Simulation summary

According to hybrid DFT (HSE06), near-interfacial O_i defect in an a-SiO$_2$/a-InGaZnO$_4$ stack (within amorphous InGaZnO$_4$ at 4.7 Å from interface 1, bonding changes from 1 In + 1 O + 1 Zn at charge +2 to 1 Ga + 1 In + 1 Zn at charge -2) (remark: one site in one model; the glass itself may hold the carrier; not converged with the cell's size; this method missed its lab check) has a transition level above valence band of amorphous InGaZnO4 (0/-2) of 1.94 eV, a transition level below conduction band of amorphous InGaZnO4 (0/-2) of 0.68 eV, a transition level above valence band of amorphous SiO2 (0/-2) of 2.30 eV and a transition level below conduction band of amorphous SiO2 (0/-2) of 5.17 eV. At the r²SCAN on HSE06 geometries level, $\mathrm{B_{Si}}$-$\mathrm{H_{i}}$ in hafnon (hafnium silicate) (charge -1, spin 1/2, about C1 symmetry, nucleus: H with 1 O at 0.97 Å, part of the defect, 2.1 Å from the atom with the most spin) (remark: this charge is never the stable one) shows an isotropic ¹H hyperfine coupling a of -0.06 MHz, an axial ¹H hyperfine coupling b (A∥ = a + 2b) of 2.40 MHz and a net spin on the atom (in its Voronoi cell) of 0.003 electrons. According to DFT (r2SCAN), a Ga atom (bonded to 4 O; 3.87 Å from the defect) at an O vacancy with one H 2.1 Å away (charge -1; as H on metal; the missing O was bonded to 1 Ga and 2 Zn; the metals nearest to the vacant site are Zn at 1.4 Å, Ga at 1.6 Å, Zn at 2.8 Å, Zn at 3.4 Å and Zn at 3.6 Å) in am-InGaZnO$_4$ (remark: not checked against measurements; a learned potential made the glass; metals trap two of the electrons, and in HSE06 such forms are almost never as stable as charge +1; without the cell's charged background, about 0.2 eV higher per unit of positive charge; with the core hole its sign may differ) has an initial-state Ga 1s binding-energy shift (relative to its element's mean in the defect-free film) of -0.01 eV and an initial-state Ga 1s binding-energy shift (relative to the same atom without the defect) of -0.26 eV. According to B3LYP-D4/C-PCM, the first-order saddle point in the aqueous H$_3$O⁺ acid hydrolysis of the In-O bond of the InF$_2$(H$_2$O)-OIn(OH)$_2$(H$_2$O) cluster modelling In$_2$O$_3$ (3 further explicit waters, etchant at 1 mol/L, hydrolysis; at this point: In-O breaks) has a magnitude of the imaginary frequency of 80 cm-1. According to hybrid DFT (HSE06), Al on Ge's site next to interstitial H in α-quartz GeO2 [P3121] (charge +1, spin 1/2, about C1 symmetry, nucleus: O with 1 Al at 1.69 Å and 1 Ge at 1.73 Å, 2.8 Å from the atom with the most spin) (remark: HSE06, which gave the structure, may spread the hole too far) has an isotropic ¹⁷O hyperfine coupling a of -2.42 MHz, an axial ¹⁷O hyperfine coupling b (A∥ = a + 2b) of -8.09 MHz, a quadrupole coupling eQVzz/h of ¹⁷O of -5.53 MHz, a field-gradient asymmetry η of 0.33, a net spin on the atom (in its Voronoi cell) of 0.046 electrons and a net s spin on the atom (in its PAW sphere) of 0.001 electrons. According to binary-encounter-Bethe (BEB) theory on G0W0 levels//ωB97X-D3(BJ), gaseous SeBr (name: selenium monobromide) (remark: not checked against measurements) has a total electron-impact ionization cross section at 70 eV of 8.69 Å², a total electron-impact ionization cross section at 100 eV of 8.00 Å², a total electron-impact ionization cross section at 200 eV of 5.85 Å², a total electron-impact ionization cross section at 500 eV of 3.22 Å² and a total electron-impact ionization cross section at 1000 eV of 1.90 Å². According to DFT (r2SCAN), Zn lattice diffusion in face-centred cubic Rh (remark: this method missed its lab check) has a migration barrier of the pair of substitutional Zn and a vacancy on Rh sites of 1.70 eV. According to DFT (r2SCAN), Mg diffusion by exchange with a vacancy in hafnium nitride (HfN) [Fm$\bar{3}$m] (substitutional on the Hf site, paired with V_Hf) (remark: not checked against measurements) has a solute-vacancy binding energy (positive if they attract) of 0.02 eV. At the rev-vdW-DF2 level, the reaction HI* → H* + I* on Ru(0001) precovered with 1.9 (Cp) per nm² (1.59 nm² of surface per periodic cell) shows a I-H distance in the transition state (breaking bond) of 1.79 Å, a magnitude of the transition state's imaginary frequency (rigid slab) of 480 cm-1, a net Bader charge on the adsorbate in the transition state of -0.02 e and a zero-point correction to the forward barrier of -0.03 eV. According to ωB97M-V//r²SCAN+rVV10, the ligand transfer F* + SiBr4 → Br* + SiFBr3, which hands Br to a top Al atom (originally bonded to 6 F) on six-coordinate site of α-AlF$_3$(01$\bar{1}$2) (simulation cell with a 1.92 nm² cross-section parallel to the surface) (remark: r2SCAN+rVV10 missed its lab check on barriers; a more strongly bound state lies off this path; the saddle may be that of another motion) has an overall barrier (largest rise from any state to a later one, desorption included) of 0.63 eV. According to HSE06 on r²SCAN geometries, an O atom (of a hydroxyl; neighbours Zn at 1.98 Å (which has 3 O), Zn at 2.02 Å (4 O), Zn at 2.34 Å (6 O); H at 1.002 Å; 1.0 Å from the defect) at interstitial H (charge -1; as a hydroxyl; nearest metals Zn at 2.4 Å, Zn at 2.5 Å, Zn at 2.7 Å, Zn at 2.8 Å and Zn at 2.8 Å) in a-InZnO (In:Zn = 1:5) (remark: such values missed their lab check; a learned potential made the glass; it may ionize in a larger cell; metals trap two of the electrons, and in HSE06 such forms are almost never as stable as charge +1; the sign means little, as η is near 1) has a quadrupole coupling C_Q of ¹⁷O of 4.35 MHz and a field-gradient asymmetry η of 0.97. At the PBE0-D3(BJ)//ωB97X-D3(BJ) level, the gas-phase dissociative ionization e⁻ + BPhCl2 → BPhCl + Cl⁺ + 2 e⁻ (remark: not checked against measurements) shows a thermochemical threshold energy at 0 K of 18.14 eV.